Calculated properties

Q: What does r²SCAN+rVV10 and r²SCAN give for Cd$_2$TeS [R3m] (remark: signs depend on the cell's orientation)?
A: The piezoelectric strain coefficient (d15) is -4.7 pC/N, the piezoelectric strain coefficient (d22) is -2.7 pC/N, the piezoelectric strain coefficient (d31) is -1.9 pC/N and the piezoelectric strain coefficient (d33) is 5.3 pC/N.

Q: What does r²SCAN give for AsP2O7 [P1] (remark: signs depend on the cell's orientation)?
A: The piezoelectric strain coefficient (d11) is 2.4 pC/N, the piezoelectric strain coefficient (d12) is 5.3 pC/N, the piezoelectric strain coefficient (d13) is -1.2 pC/N, the piezoelectric strain coefficient (d14) is -6.6 pC/N, the piezoelectric strain coefficient (d15) is 10.8 pC/N and the piezoelectric strain coefficient (d16) is 16.6 pC/N.

Task: estimate the r²SCAN+U and HSE06 result for Bi$_2$MnInO$_6$ [P1] (remark: signs depend on the cell's orientation).
Answer: piezoelectric strain coefficient (d21) 10.9 pC/N, piezoelectric strain coefficient (d22) 13.1 pC/N, piezoelectric strain coefficient (d23) -13.8 pC/N, piezoelectric strain coefficient (d24) 3.2 pC/N, piezoelectric strain coefficient (d25) 3.0 pC/N and piezoelectric strain coefficient (d26) -11.8 pC/N

Q: What does r²SCAN+rVV10 and r²SCAN give for Ga$_2$Te$_2$Se [Cc] (remark: signs depend on the cell's orientation)?
A: The piezoelectric strain coefficient (d11) is 4.1 pC/N, the piezoelectric strain coefficient (d12) is -0.8 pC/N, the piezoelectric strain coefficient (d13) is -0.1 pC/N, the piezoelectric strain coefficient (d15) is 7.1 pC/N, the piezoelectric strain coefficient (d24) is 5.9 pC/N and the piezoelectric strain coefficient (d26) is 3.7 pC/N.

Task: estimate the r²SCAN result for Li$_2$CaGeO$_4$ (lithium calcium germanate) [I$\bar{4}$2m] (remark: signs depend on the cell's orientation).
Answer: piezoelectric strain coefficient (d14) -9.7 pC/N and piezoelectric strain coefficient (d36) -39.9 pC/N

Task: estimate the r²SCAN result for CsBrO$_3$ (caesium bromate) [R3m] (remark: signs depend on the cell's orientation).
Answer: piezoelectric strain coefficient (d15) -22.8 pC/N, piezoelectric strain coefficient (d22) 5.6 pC/N, piezoelectric strain coefficient (d31) -0.3 pC/N and piezoelectric strain coefficient (d33) -10.1 pC/N

Q: What does r²SCAN give for AlPO$_4$ (aluminium orthophosphate) [P2$_1$] (remark: signs depend on the cell's orientation)?
A: The piezoelectric strain coefficient (d34) is 4.4 pC/N and the piezoelectric strain coefficient (d36) is 5.8 pC/N.

Q: What does r²SCAN+rVV10 and r²SCAN give for GaSiAsTe [P3m1] (remark: signs depend on the cell's orientation)?
A: The piezoelectric strain coefficient (d15) is 8.9 pC/N, the piezoelectric strain coefficient (d22) is -1.4 pC/N, the piezoelectric strain coefficient (d31) is 0.5 pC/N and the piezoelectric strain coefficient (d33) is 1.5 pC/N.

Task: estimate the r²SCAN+rVV10 and r²SCAN result for BaCu$_2$SnSe$_4$ (barium copper tin selenide) [Ama2] (remark: signs depend on the cell's orientation).
Answer: piezoelectric strain coefficient (d15) -2.3 pC/N, piezoelectric strain coefficient (d24) -2.3 pC/N, piezoelectric strain coefficient (d31) 3.0 pC/N, piezoelectric strain coefficient (d32) -6.8 pC/N and piezoelectric strain coefficient (d33) 0.2 pC/N

Task: estimate the r²SCAN result for Y$_3$Bi$_5$O$_{12}$ [I$\bar{4}$3m] (remark: signs depend on the cell's orientation).
Answer: piezoelectric strain coefficient (d14) 6.3 pC/N

Task: estimate the r²SCAN+U and HSE06 result for MgFeV(P$_2$O$_7$)$_2$ [P1] (remark: signs depend on the cell's orientation).
Answer: piezoelectric strain coefficient (d21) -0.2 pC/N, piezoelectric strain coefficient (d22) -2.0 pC/N, piezoelectric strain coefficient (d23) -2.4 pC/N, piezoelectric strain coefficient (d24) 0.6 pC/N, piezoelectric strain coefficient (d25) 0.6 pC/N and piezoelectric strain coefficient (d26) -3.5 pC/N

Q: What does r²SCAN give for TlZnPO$_4$ (thallium zinc phosphate) [P2$_1$] (remark: signs depend on the cell's orientation)?
A: The piezoelectric strain coefficient (d34) is -2.4 pC/N and the piezoelectric strain coefficient (d36) is -0.4 pC/N.